crystal, symmetry, case, theory, remark, result, expt.
ordered Ge0.5Si0.5O2, Pc, "neutral vacancy on the Si sublattice (V_Si), 24-atom supercell, elemental reference states", DFT (PBEsol), -, defect formation energy 15.01 eV, -
Mg2Y Laves phase, -, "neutral vacancy on the Y sublattice (V_Y), supercell of 36 atoms", r2SCAN meta-GGA, -, average displacement of first-nearest-neighbor atoms away from the defect site 0.018 angstrom; greatest distance moved by any host atom 0.102 angstrom, -
Hf1 S5 Se1 Sn2, -, "P substitutional on S (P_S) (site 3 of 5) in a sheet, 20% P-doped", r2SCAN meta-GGA, doubtful, WF 6.25 eV, -
Cu3 Sn1, P6_3/mmc, "(0001) face, d_slab = 4.3 Å", r2SCAN meta-GGA, -, electronic DOS in a window of about ±0.2 eV centered on the Fermi energy 0.501 states/eV per atom, -
Al1 Co1 Rh1, P3m1, "(11-20) face, d_slab = 6.7 Å", SevenNet-0 (machine-learned potential), -, γ_surf 1.64 J/m^2, -
Al2 La1 O6 Y1, R32, "Hf substitutional on Y (Hf_Y), on 1 of 4 sublattice sites", HSE06 hybrid DFT, -, calculated widest DOS gap near the Fermi level E_F 5.420 eV; calculated HOMO-LUMO gap 0.345 eV; total spin magnetic moment of the cell 0.999 μB; largest local magnetic moment (spin contribution) 0.637 μB, -
Cd1 S1 Se2 Zn2, Cm, -, PET-OMAD-S (machine-learned potential), -, volume 23.0 Å^3/atom, -
Mo1 W2, I4/mmm, "(001) face, d_slab = 14.2 Å", WC, -, electronic DOS in a window of about ±0.2 eV centered on the Fermi energy 0.822 states/eV per atom, -
Al2 Ga1 In2 P5, R3m, "(11-20) face, d_slab = 6.0 Å", PET-MAD-S 1.6 (machine-learned potential), -, γ_surf 0.87 J/m^2, -
half-Heusler YPtBi, -, "(110) face, d_slab = 9.5 Å", r2SCAN meta-GGA, -, γ_surf 1.10 J/m^2, -
O4 Ti1 V1, I-4m2, -, HSE03, -, calculated band gap 0.00 eV, -
wurtzite InP, -, "(11-20) face, d_slab = 8.4 Å", HSE06@PBE, -, conduction band minimum below the vacuum level 3.74 eV, InP (F-43m): electron affinity 4.4 eV (300 K)